First-principles data

| Compound | Symmetry | Method | Remark | Single-crystal elastic constant C11 [GPa] | Single-crystal elastic constant C12 [GPa] | Single-crystal elastic constant C13 [GPa] | Single-crystal elastic constant C33 [GPa] | Single-crystal elastic constant C44 [GPa] |
|---|---|---|---|---|---|---|---|---|
| MgY2CoO6 (magnesium yttrium cobalt oxide) | #148 | SevenNet-0 (machine-learned potential) | - | 196.4 | 114.5 | 49.89 | 155.8 | 7.14 |
| YH2Cl | #191 | PET-MAD-S 1.6 (machine-learned potential) | - | 115.0 | 52.11 | -8.44 | 253.9 | -11.58 |
| La2IrRhB2N2 | #115 | PET-OMAD-S (machine-learned potential) | - | 225.4 | 121.4 | 90.52 | 283.9 | -49.60 |
| Mg-Pt-Pd-Ga compound Mg3Pt2PdGa3 | #189 | DFT-PBEsol | doubtful: the cell is unstable against strain in DFT | 132.8 | 106.7 | 113.7 | 61.35 | 56.38 |